silicon-I, selenium–germanium defect pair (Se<sub>Si</sub>–Ge<sub>Si</sub>), charge +1, spin 1/2, about C3v symmetry, nucleus: Si with 4 Si at 2.35 to 2.36 Å, 3.67 Å from the atom with the most spin, mean of 3 alike; DD-PBE0 on HSE06 geometries (remark: probably depends on the cell's size; the isotropic part lacks core polarization); Si-29 contact hyperfine constant -9.52 MHz; A<sub>dip</sub>(²⁹Si) (A∥ = A<sub>iso</sub> + 2A_dip) -0.56 MHz
4H-silicon carbide, carbon–sulfur defect pair (C<sub>i</sub>–S<sub>C</sub>), 4H polytype, charge +1, spin 1/2, on the hexagonal site of C, about C1 symmetry, nucleus: Si with 4 C at 1.86 to 1.89 Å, 2.25 Å from the atom with the most spin; PBEsol on HSE06 geometries (remark: the isotropic part lacks core polarization); Si-29 contact hyperfine constant -32.4 MHz; A<sub>dip</sub>(²⁹Si) (A∥ = A<sub>iso</sub> + 2A_dip) -1.69 MHz
zincblende SiGe, vacancy–gallium defect pair (V<sub>Si</sub>–Ga<sub>Si</sub>), an ordered alloy, charge 0, spin 1/2, about C1 symmetry, nucleus: Si with 4 Ge at 2.38 to 2.40 Å, 2.4 Å from the atom with the most spin; DD-PBE0 on HSE06 geometries (remark: the isotropic part lacks core polarization); Si-29 contact hyperfine constant -7.92 MHz; A<sub>dip</sub>(²⁹Si) (A∥ = A<sub>iso</sub> + 2A_dip) -4.00 MHz
hafnon (hafnium silicate), fluorine–aluminum defect pair (F<sub>O</sub>–Al<sub>Si</sub>), charge -1, spin 1/2, about Cs symmetry, nucleus: Si with 4 O at 1.60 to 1.63 Å, 3.6 Å from the atom with the most spin; r²SCAN on HSE06 geometries (remark: this charge is never the stable one; the isotropic part lacks core polarization); Si-29 contact hyperfine constant -1.80 MHz; A<sub>dip</sub>(²⁹Si) (A∥ = A<sub>iso</sub> + 2A_dip) -1.27 MHz
beta-silicon nitride, niobium at the silicon position, charge 0, spin 1/2, about Cs symmetry, nucleus: Si with 4 N at 1.69 to 1.77 Å, 2.97 Å from the atom with the most spin; HSE06 (remark: the isotropic part lacks core polarization); Si-29 contact hyperfine constant -42.7 MHz; A<sub>dip</sub>(²⁹Si) (A∥ = A<sub>iso</sub> + 2A_dip) -1.50 MHz
sinoite (disilicon dinitride oxide), phosphorus–boron defect pair (P<sub>Si</sub>–B<sub>Si</sub>), charge +1, spin 1/2, about C1 symmetry, nucleus: Si with 1 O at 1.61 Å and 3 N at 1.70 to 1.82 Å, 1.82 Å from the atom with the most spin; HSE06 (remark: not fully relaxed; the isotropic part lacks core polarization); Si-29 contact hyperfine constant 24.5 MHz; A<sub>dip</sub>(²⁹Si) (A∥ = A<sub>iso</sub> + 2A_dip) 0.34 MHz
α-quartz SiO2 (P3221), S on O's site next to a vacancy of O, charge -1, spin 1/2, about C1 symmetry, nucleus: Si with 4 O at 1.58 to 1.62 Å, 5.18 Å from the atom with the most spin; PBEsol on HSE06 geometries (remark: a lower, rearranged state exists; the isotropic part lacks core polarization); Si-29 contact hyperfine constant -21.6 MHz; A<sub>dip</sub>(²⁹Si) (A∥ = A<sub>iso</sub> + 2A_dip) -1.31 MHz